Simulation summary

Rb2TlPO4 in Imm2, no. 44 by DFT-HSE06 -> theoretical band-gap energy 5.08 eV
TeS in P1, no. 1, under biaxial strain of -3% in the (001) plane, other dimensions fixed by optPBE-vdW -> elastic strain energy 5.908 meV per atom, average in-plane stress (tensile positive) -1.090 GPa
zinc-blende CdSe in F-43m, -1.5% uniaxial strain along [110] by DFT-r2SCAN (remark: without LO-TO splitting) -> highest phonon wavenumber at q = 0 (without LO–TO splitting) 166 cm⁻¹; vs experiment: unstrained CdSe (zincblende, F-43m): zone-centre TO phonon 169 cm⁻¹ (300 K)
CdZn4Se5 in R3m, no. 160 by r2SCAN+D3(BJ) -> cell volume per atom 23.5 Å3/atom
Cd3HgSTe3 in P3m1, no. 156, ε = -1.5% along [11-20], all other strain components zero by Stillinger-Weber (force field) -> lowest optical phonon frequency at Γ (imaginary shown as negative) 33.58 cm⁻¹
Cd4ZnSTe4 in R3m, no. 160 by PET-MAD-S 1.6 (machine-learned potential) -> c44 12.77 GPa, ν_VRH 0.338, polycrystalline P-wave velocity 3.370 km/s, v_t (polycrystal) 1.667 km/s, elastic-constant Debye temperature T_D 175.9 K
BaIrNiCu in R3m, no. 160, (0001) biaxial strain, ε = +0.8% by PET-OMat-S (machine-learned potential) -> cell volume per atom 21.6 Å3/atom
CsAuF6 in R-3, no. 148, (10-10) biaxial strain, ε = -3% by r2SCAN+D3(BJ)-ATM -> static relative permittivity 4.1
RbBa2TaO5 in Immm, no. 71, (010) biaxial strain, ε = +1.6% by GW (G0W0 from HSE06) -> theoretical E_g (direct) 4.957 eV
fluorite-type NiSi2, under +4.5% shear between [110] and [001] by DFT-r2SCAN -> mean nearest-neighbour (NN) spacing 2.305 Å, minimum distance from Ni to its nearest neighbors 2.305 Å, distance from Ni to its farthest first-shell neighbor 2.357 Å
K2Ca2I5Br in Amm2, no. 38 by DFT-HSE06 -> formation energy -1.87 eV per atom
LuSbO4 in Cmmm, no. 65 by DFT (LDA) (remark: without LO-TO splitting) -> highest phonon wavenumber at q = 0 (without LO–TO splitting) 757 cm⁻¹